DFT results

1. Zr2TiCrS8 in P-3m1: HSE06 hybrid DFT D(E) averaged from about 0.4 eV below to about 0.4 eV above E_F 0.118 states/eV per atom, DOS spin polarization near E_F 52.69 %, maximum spin magnetic moment on a single atom 3.054 Bohr magnetons
2. AgMnSi in P4/nmm: DFT-LDA calculated E_gap 0.00 eV
3. Mg2ScWO6 in R3, R3 order with 25% unlike pairs: WC D(E) averaged from about 0.4 eV below to about 0.4 eV above E_F 0.607 states/eV per atom
4. weberite Na2NiCrF7, ε_biax = -1.5% in the (001) plane: r2SCAN meta-GGA d_max from Cr to its first coordination shell 1.933 Å, ε_⊥ (normal to the (001) plane) 1.221 %
5. Zr4C3O in R-3m: SevenNet-0 (machine-learned potential) atomic volume 12.9 A^3/atom
6. MgAl2Te4 in Ama2: r2SCAN meta-GGA theoretical density 4.242 g/cm³, mean NN distance 2.634 Å, lattice constant a 8.728 Å, unit cell dimension b 8.769 Å, lattice parameter c 12.04 Å, mean bond length between the Al site and its 4 nearest neighbours 2.659 Å
7. ZrTaCSn in P-3m1: DFT (PBEsol) calculated E_gap 0.00 eV
8. SrCaMgSi7 in P-4m2: DFT (PBEsol) (remark: doubtful) D(E) averaged from about 0.4 eV below to about 0.4 eV above E_F 0.324 states/eV per atom
9. Sc4Ag2LiAl in R-3m: DFT (PBEsol) elastic stiffness c33 138.6 GPa, elastic stiffness c44 28.85 GPa, Voigt-Reuss-Hill Poisson ratio ν_VRH 0.308, longitudinal sound speed in the polycrystalline material 5.045 km/s, v_t (polycrystal) 2.657 km/s, θ_D^el 328.7 K
10. TaNb3AsP3 in Cm, pressurized to 5 GPa: r2SCAN meta-GGA D(E) averaged from about 0.2 eV below to about 0.2 eV above E_F 0.120 states/eV per atom
11. Au4CuZnGa2 in P4/mmm, at the lattice parameters of Rh4CuZnGa2: vdW-DF-cx D(E) averaged from about 0.2 eV below to about 0.2 eV above E_F 0.214 states/eV per atom
12. Li2CaZrAs4 in P4mm, ε_biax = +1.5% in the (110) plane: LAK D(E) averaged from about 0.2 eV below to about 0.2 eV above E_F 0.312 states/eV per atom, strain energy per atom 2.939 meV per atom, average of the two in-plane principal stresses (tension taken as positive) 1.660 GPa
13. Pt4Co4Si3Ge in Pm: DFT (PBEsol) D(E) averaged from about 0.4 eV below to about 0.4 eV above E_F 0.671 states/eV per atom, DOS spin polarization near E_F -28.74 %, maximum spin magnetic moment on a single atom 0.810 Bohr magnetons
14. CsPbInCl6 in P312, +1.5% biaxial strain in the (0001) plane, other dimensions held: HSE06 hybrid DFT mean NN distance 2.704 Å, shortest bond length from Cl to its first coordination sphere 2.545 Å, d_max from Cl to its first coordination shell 2.545 Å
15. Nb2GaSi in P63/mmc: PET-OMAD-S (machine-learned potential) ΔE_f -0.25 eV/atom
16. dhcp Al in P63/mmc, +2.25% biaxial strain in the (0001) plane: DFT (PBEsol) lowest q = 0 optical phonon frequency ν_opt (minus sign if imaginary) 87.91 cm⁻¹
17. Fe2Pt3Pd7 in C2/m, at the lattice parameters of Fe2Pt3Ni7: r2SCAN meta-GGA mean NN distance 2.549 Å, mean bond length between the Pd site and its 12 nearest neighbours 2.581 Å
18. Ni3S in C2/m, pressurized to 5 GPa: PET-OMAD-S (machine-learned potential) atomic volume 11.1 A^3/atom
19. Ge4SnS2Se3 in R-3m: PET-OMat-S (machine-learned potential) ΔE_f -0.24 eV/atom
20. In3BP2Sb2 in Pm: r2SCAN meta-GGA D(E) averaged from about 0.2 eV below to about 0.2 eV above E_F 0.383 states/eV per atom
21. Rb2UBr6 in Fm-3m, ε_biax = +4.5% in the (001) plane: PBEsol+SOC maximum spin magnetic moment on a single atom 1.659 Bohr magnetons, magnitude of the largest atomic orbital magnetic moment 3.396 Bohr magnetons
22. In3AlP2As2 in P3m1: r2SCAN meta-GGA isotropic shear modulus μ (Hill approximation) 33.67 GPa, E_VRH 86.45 GPa, elastic stiffness c11 114.1 GPa, elastic stiffness c12 46.76 GPa, elastic stiffness c13 35.05 GPa
23. CoNiAl3 in Imm2, -0.5% biaxial strain in the (100) plane: DFT-LDA D(E) averaged from about 0.2 eV below to about 0.2 eV above E_F 0.615 states/eV per atom
24. Sn3Ge12C in P3m1: MACE-MPA-0 (machine-learned potential) lowest q = 0 optical phonon frequency ν_opt (minus sign if imaginary) 25.02 cm⁻¹